crystal & symmetry & case & functional & result & expt. \\
\hline
zinc-blende indium(III) phosphide & F4̄3m & (001)-plane biaxial strain: -1.2% & RPBE & hole mass (harmonic mean over directions) 0.146 m_e & unstrained InP (F-43m): hole mass 0.4 m_e (298 K) \\
YLuAl2O6 & P-3m1 & +2% biaxial strain in the (10-10) plane & r²SCAN & hole mass (harmonic mean over directions) 1.296 m_e; energy relative to the unstrained cell 8.091 meV/atom; mean in-plane stress, positive in tension 5.814 GPa & - \\
CdZnS2 & P3m1 & - & GGA-PBEsol & hole mass (harmonic mean over directions) 0.384 m_e & - \\
Sn₂GeMgO₄ & - & two-dimensional (2D) nanosheet, +0.8% uniaxial strain along the shortest lattice vector & r²SCAN+rVV10 & hole mass (harmonic mean over directions) 4.298 m_e; energy relative to the unstrained cell 0.235 meV/atom; uniaxial stress, positive in tension 0.278 N/m & - \\